DFT results

At the PET-OMat-S (machine-learned potential) level, the (100) Ir₂CeP₂ surface in P4/nmm (film thickness 8.2 Å) shows a γ_surf of 1.13 J/m². At the PET-OMat-S (machine-learned potential) level, NiPdGe2 in Pmn21 shows a polycrystalline shear modulus in the Voigt-Reuss-Hill approximation of 43.44 GPa and a VRH Young's modulus of 116.5 GPa. According to GGA-PBEsol, the (11-20) surface of ScAlN2 in R-3m (6.0 Å film) has a conduction band minimum below the vacuum level of 2.84 eV. At the PET-OMat-S (machine-learned potential) level, MoTi₅N₆ in C2/m shows a bulk modulus B0 of 269 GPa. At the LDA level, Br on the Se site in MoWS₃Se in R3m ((0001) biaxial strain ε∥ = -1.5% (ordered-cell indexing), 1 of 4 sublattice sites) (remark: doubtful: it includes the strain energy of another functional's geometry) shows an energy of substitution of 0.61 eV. At the PBE0 level, C on the N site (site 3 of 3) in GaAl₅N₆ in P31m (16.7% C doping) shows a calculated width of the largest electronic gap close to EF of 4.027 eV, a calculated HOMO-LUMO gap of 0.000 eV, a cell spin magnetic moment of 1 μB and a maximum local spin moment of 0.324 μB. According to GGA-PBEsol, the (112̄0) TiSiC₂ surface in R3m (film thickness 6.3 Å) has a conduction band minimum below the vacuum level of 3.54 eV. According to GGA-PBEsol, the (110) BiNa surface in P4/mmm (film thickness 12.0 Å) (remark: doubtful) has an electronic DOS in a window of about ±0.2 eV centered on the Fermi energy of 0.606 states/eV per atom. At the r²SCAN level, Br on the Te site (next to 2 Mo and 1 W) in a sheet of ordered W₀.₅Mo₀.₅Te₂ (12.5% Br doping) (remark: doubtful) shows a work function Φ of 4.14 eV. At the GGA-PBE level, LuFeGaO4 in Cm shows a magnetic moment per atom of 0.57 μB/atom. According to PBE+D3(BJ), a sheet of GaS in P6₃mc (2-layer) has a mean nearest-neighbour distance of 2.356 angstrom, a vertical distance between the top and bottom atoms of 12.38 angstrom and a mean interlayer d-spacing of 7.710 angstrom. At the GGA-PBEsol level, VNbO₄ in Cmmm shows an electronic DOS in a window of about ±0.4 eV centered on the Fermi energy of 0.539 states/eV per atom, a spin polarization ratio near the Fermi energy of 76.71 % and a maximum local spin moment of 1.487 μB. At the PW91 level, a neutral native Na interstitial in Nb₂LiNaO₆ in R3 (40 atoms/cell) shows a calculated width of the largest electronic gap close to EF of 3.800 eV and a calculated HOMO-LUMO gap of 0.000 eV. At the GGA-PBEsol level, the (112̄0) ordered HgSe₀.₅Te₀.₅ surface in R3m (film thickness 4.5 Å) shows a γ_surf of 0.14 J/m². According to SevenNet-0+D3(BJ) (machine-learned potential), Bi substituting for Si in SiC in I-4m2 (under +0.5% of biaxial strain in the (001) plane, 1 in 16) has an energy of substitution of 4.88 eV. According to GGA-PBE, Ga on the Ge site (9-fold site) in Ta₅Ge₃ in Fmmm (1 out of 12) has a cell length a of 9.431 angstrom, a unit-cell parameter b of 9.428 angstrom, a c-axis lattice parameter of 12.10 angstrom, a mean distance between the dopant and its 9 nearest neighbours of 2.664 angstrom and a relative change in volume per atom of 0.024 %. At the PW91 level, TiAgSc₂N₄ in P6̄m2 shows an electronic DOS in a window of about ±0.4 eV centered on the Fermi energy of 0.208 states/eV per atom. According to GGA-PBEsol, a neutral vacancy on the N sublattice (next to 4 Hf and 2 Zr) in ordered Zr₀.₅Hf₀.₅N in P4/mmm (32 atoms/cell) has an electronic DOS in a window of about ±0.4 eV centered on the Fermi energy of 0.334 states/eV per atom. At the MACE-MPA-0 (machine-learned potential) level, the (0001) A-type Sc₂O₃ surface (film thickness 16.6 Å) shows a γ_surf of 0.52 J/m². Measurements on In0.4Ga0.6As (alloy, F-43m) find a band gap of 0.9 eV (polycrystal, direct, n-type, extrapolated to 0 K, optical absorption). According to GGA-PBE, ordered In₀.₄Ga₀.₆As in C2 (remark: doubtful: the gap is so narrow that the bands may be crossed or inverted) has a calculated direct band gap of 0.033 eV. According to optB88-vdW, a sheet of Sb₂SeTe₂ in R3m (2-layer) has a cleaving energy of 0.46 J/m². According to GGA-PBEsol, the (10-10) surface of L11 NiCu in R-3m (5.7 Å film) (remark: doubtful) has a spin polarization ratio near the Fermi energy of -40.29 %. According to optB88-vdW, TiZr2SiO8 in C2/m has an atomic volume of 11.2 Å3/atom. According to PET-MAD-S 1.6 (machine-learned potential), the (112̄0) GaScY₂N₄ surface in R3m (film thickness 6.6 Å) has a γ_surf of 1.87 J/m².